Simulation summary

We ran PET-OMat-S (machine-learned potential) on intermetallic BaCo2Ga2 [I4/mmm, #139] and found that its Hill-averaged shear modulus GH is 27.58 GPa, its polycrystalline Young's modulus (Hill) is 68.73 GPa, its C11 is 113.0 GPa, its C12 is 33.13 GPa, its C13 is 24.31 GPa and its C33 is 50.35 GPa.

When vanadium arsenide [I4_1md, #109] is calculated with PET-OMAD-S (machine-learned potential), the Hill-averaged shear modulus GH is 93.85 GPa, the polycrystalline Young's modulus (Hill) is 234.1 GPa, the C11 is 263.2 GPa, the C12 is 138.7 GPa, the C13 is 98.01 GPa and the C33 is 213.3 GPa.

We ran SevenNet-l3i5 (machine-learned potential) on intermetallic Ni2CoCuSn4 [P-3m1, #164] and found that its Hill-averaged shear modulus GH is 19.69 GPa, its polycrystalline Young's modulus (Hill) is 55.58 GPa, its C11 is 122.3 GPa, its C12 is 110.3 GPa, its C13 is 83.36 GPa and its C33 is 145.2 GPa.

We ran SevenNet-0 (machine-learned potential) on intermetallic Co5AgCu [I4mm, #107] and found that its Hill-averaged shear modulus GH is 55.47 GPa, its polycrystalline Young's modulus (Hill) is 150.8 GPa, its C11 is 296.1 GPa, its C12 is 109.6 GPa, its C13 is 149.9 GPa and its C33 is 210.0 GPa.

When intermetallic V6WNb [P4/mmm, #123] is calculated with SevenNet-l3i5 (machine-learned potential), the Hill-averaged shear modulus GH is 32.72 GPa, the polycrystalline Young's modulus (Hill) is 93.63 GPa, the C11 is 266.6 GPa, the C12 is 220.7 GPa, the C13 is 192.3 GPa and the C33 is 279.4 GPa.

When intermetallic Pt2Cu3 [R-3m, #166] is calculated with EAM (force field), the Hill-averaged shear modulus GH is 44.56 GPa, the polycrystalline Young's modulus (Hill) is 122.1 GPa, the C11 is 230.5 GPa, the C12 is 128.2 GPa, the C13 is 107.5 GPa and the C33 is 257.4 GPa.

When intermetallic BaCuZn2 [R3m, #160] is calculated with MACE-MPA-0 (machine-learned potential), the Hill-averaged shear modulus GH is 18.35 GPa, the polycrystalline Young's modulus (Hill) is 47.60 GPa, the energy relative to the Cmcm phase is 1.09 meV/atom, the Poisson's ratio (Hill) is 0.297, the longitudinal acoustic velocity (polycrystalline average) is 3.352 km/s and the transverse acoustic velocity vT in polycrystalline form is 1.801 km/s.

We ran PET-OMat-S (machine-learned potential) on cesium cobalt fluoride (Cs2CoF5) [P4/mmm, #123] and found that its Hill-averaged shear modulus GH is 13.38 GPa, its polycrystalline Young's modulus (Hill) is 33.35 GPa and its Poisson's ratio (Hill) is 0.246.

When intermetallic Rh4IrPtAl6 [P4/mmm, #123] is calculated with PET-OMat-S (machine-learned potential), the Hill-averaged shear modulus GH is 60.81 GPa, the polycrystalline Young's modulus (Hill) is 165.1 GPa, the C11 is 282.2 GPa, the C12 is 121.5 GPa, the C13 is 182.9 GPa and the C33 is 202.3 GPa.

We ran MACE-MPA-0 (machine-learned potential) on In3AlNAs3 [P3m1] and found that its Hill-averaged shear modulus GH is 26.02 GPa, its polycrystalline Young's modulus (Hill) is 69.15 GPa, its C11 is 104.7 GPa, its C12 is 54.91 GPa, its C13 is 41.91 GPa and its C33 is 119.2 GPa.

When Sc6TeO4 [C2/m, #12] is calculated with MACE-MPA-0 (machine-learned potential), the Hill-averaged shear modulus GH is 32.04 GPa, the polycrystalline Young's modulus (Hill) is 87.65 GPa, the Poisson's ratio (Hill) is 0.368, the longitudinal acoustic velocity (polycrystalline average) is 5.662 km/s, the transverse acoustic velocity vT in polycrystalline form is 2.591 km/s and the θD from the mean sound velocity is 355.8 K.

We ran PET-OMat-S (machine-learned potential) on intermetallic Hf5ScRh4 [P4/mmm, #123] and found that its Hill-averaged shear modulus GH is 34.59 GPa, its polycrystalline Young's modulus (Hill) is 95.54 GPa, its C11 is 173.4 GPa, its C12 is 147.5 GPa, its C13 is 103.8 GPa and its C33 is 160.8 GPa.

When Cu3AgZn2Si2Se8 [C2] is calculated with PET-OMAD-S (machine-learned potential), the Hill-averaged shear modulus GH is 25.83 GPa, the polycrystalline Young's modulus (Hill) is 68.78 GPa, the Poisson's ratio (Hill) is 0.331, the longitudinal acoustic velocity (polycrystalline average) is 4.348 km/s, the transverse acoustic velocity vT in polycrystalline form is 2.184 km/s and the θD from the mean sound velocity is 262.6 K.

We ran PET-MAD-S 1.6 (machine-learned potential) on hafnium cadmium carbide (Hf3CdC2) [P6_3/mmc, #194] and found that its Hill-averaged shear modulus GH is 76.66 GPa, its polycrystalline Young's modulus (Hill) is 194.7 GPa, its C11 is 288.5 GPa, its C12 is 74.41 GPa, its C13 is 73.69 GPa and its C33 is 250.4 GPa.

We ran PET-OMat-S (machine-learned potential) on MgPd2Ga [Fm-3m] and found that its Hill-averaged shear modulus GH is 22.62 GPa, its polycrystalline Young's modulus (Hill) is 63.73 GPa, its C11 is 121.8 GPa, its C12 is 113.3 GPa, its C44 is 56.68 GPa and its Poisson's ratio (Hill) is 0.408.

When BeMg2Te2Se [Cm, #8] is calculated with PET-MAD-S 1.6 (machine-learned potential), the Hill-averaged shear modulus GH is 17.54 GPa, the polycrystalline Young's modulus (Hill) is 46.22 GPa, the Poisson's ratio (Hill) is 0.318, the longitudinal acoustic velocity (polycrystalline average) is 4.086 km/s, the transverse acoustic velocity vT in polycrystalline form is 2.111 km/s and the θD from the mean sound velocity is 232.9 K.